Calculated properties

rev-vdW-DF2 run on H abstraction from adsorbed Ru(acac)2(CO)2, giving Ru(CH3C(O)CHC(CH2)O)(acac)(CO)2* and H*, on ruthenium(0001) bearing a NH precoverage of 3.8 nm⁻², 1.59 nm² cell, acac: acetylacetonate finished: transition-state C–H bond length for the bond being broken = 1.41 Å, rigid-slab imaginary frequency at the first-order saddle point, given as a positive number = 778 cm^-1, net Bader charge of the adsorbate at the transition state = -1.13 e, zero-point vibrational energy correction to the forward reaction barrier = -0.13 eV
r²SCAN on r²SCAN+rVV10 geometries run on hydroxylated hexagonal La2O3(0001), with 10.0 OH per nm², F atom (bonded to La of the surface; accepting 3 H bonds from O) of reacted XeF2 (split into Xe (with no bond to the surface) and 2 × F (on La)), coverage 0.83 per nm² (remark: one of several forms of this termination; the surface is metastable, as it has a lower form; other products may be lower) finished: net Bader charge of the fluorine atom in the ground state = -0.82 e
harmonic transition-state theory on rev-vdW-DF2 run on reaction SiI* + H* → HI* + Si* on Si-terminated TaSi2(10-12) precovered with 7.9 Si per nm², 1.53 nm² cell (remark: this method missed its lab check on clean surfaces' barriers) finished: log10(k_rev/s⁻¹) at 300 °C, per site at unit coverages = 12.2
HSE06 on HSE06+D3(BJ) geometries run on amorphous HfO2 on single-layer WS2, O atom (bonded to 2 Hf at 1.97 to 1.98 Å with an angle of 102°; 0.0 Å from the defect's centre; 1.2 Å into the amorphous HfO2 from the interface) at an O dangling bond (backed by two Hf) (charge -1; 1.2 Å into the amorphous HfO2 from the interface) in a stack (remark: one small model of the interface) finished: IAO partial charge on O in the ground state = -0.78 e
r²SCAN+rVV10//rev-vdW-DF2 run on sublimation 1/4 Na4(C8H6F6NO)4(s) → NaC8F6H6NO(g) (C8H6F6NO has SMILES C=CCN=C(C=C([O-])C(F)(F)F)C(F)(F)F), molecular crystal, space group P21/c, 4 formula units per primitive cell, an ordered model of a disordered crystal (remark: the same calculation in rev-vdW-DF2 missed its lab check on differences between like compounds) finished: sublimation energy excluding zero-point and thermal contributions = 178.4 kJ/mol, latent heat of sublimation at 298 K, estimated by subtracting 2RT from the static energy = 173.4 kJ/mol
HSE06 on r²SCAN geometries run on amorphous In-Ga-Zn oxide (In:Ga:Zn = 4:1:1), O atom (bonded to 3 In and 1 Ga; 2.73 Å from the defect) at an O vacancy holding one H (charge -1; as H on metal; the missing O was bonded to 2 In, 1 Ga and 1 Zn; nearest metals Zn at 2.0 Å, In at 2.2 Å, In at 2.3 Å, Ga at 2.5 Å and Ga at 3.3 Å) (remark: such values missed their lab check; a learned potential made the glass; it may ionize in a larger cell; metals trap two of the electrons, and in HSE06 such forms are almost never as stable as charge +1) finished: ¹⁷O NMR quadrupolar coupling parameter C_Q = 2.59 MHz
HISS run on C_O point defect close to the interface of amorphous SiO2 on amorphous InGaZnO4, 2.5 Å into the amorphous InGaZnO4 from interface 2 (remark: one site in one model; one charge is only metastable; the glass itself may hold the carrier; includes a wider rearrangement of the stack; its depth differs with its charge; the same calculation in HSE06 missed its lab check) finished: ε(+2/+1) − E_VBM, a-InGaZnO4 = 4.06 eV
DD-RSH-CAM run on rhombohedral Sb2Te3 [R-3m], Mn at the Sb position (remark: a further charge may be stable; this method missed its lab check) finished: highest stable charge state = 0.00 e, lowest stable charge state = -1 e
HSE06 run on As vacancy near the heterointerface of In0.5Ga0.5As grown pseudomorphically on InP(001), 0.8 Å into the In0.5Ga0.5As from interface 1, at a site bonded to 1 Ga + 3 In (remark: one site in one model; one charge is only metastable; this method missed its lab check; includes rebonding) finished: mass-weighted distortion ΔQ (+1/-1) = 13.5 amu^½ Å
r²SCAN run on hydroxylated α-cristobalite SiO2(101) with 4.9 nm⁻² single (≡Si–OH) silanols, one impact of a neutral 50 eV Ar atom, incident along the normal, aimed at a point 0.1 Å from the highest Si atom, on a line that passes 0.87 Å from O at the top and 1.68 Å from H 0.1 Å above the top, slab at 0 K, at the moment of the greatest force on the projectile (remark: not checked against measurements; one trajectory, not a mean) finished: E_pot − E_pot(slab at rest, projectile at ∞) = 16.50 eV
RPBE on rescaled r²SCAN geometries run on Pt2Al3 [P-3m1], self-supporting film (orientation (01-12), thickness 0.63 nm), 9 atomic layers, 300 K, current along [2-1-10] (remark: not checked against measurements) finished: ballistic-limit G/W (chemical potential shift Δμ = -0.2 eV) = 4.67 G₀/nm, ballistic-limit G/W (chemical potential shift Δμ = -0.1 eV) = 4.74 G₀/nm, ballistic-limit G/W (chemical potential shift Δμ = +0.1 eV) = 3.98 G₀/nm, ballistic-limit G/W (chemical potential shift Δμ = +0.2 eV) = 3.63 G₀/nm
r²SCAN-D4//ωB97X-D3(BJ) run on intermediate of the gas-phase abstraction Ti(N(CH3)2)2Cl2 + H → Ti(N(CH3)2)2Cl + HCl, doublet, with both the old and the new bonds, off the path (remark: not checked against measurements) finished: relative enthalpy at 298 K (vs. separated reactants) = -6.1 kJ/mol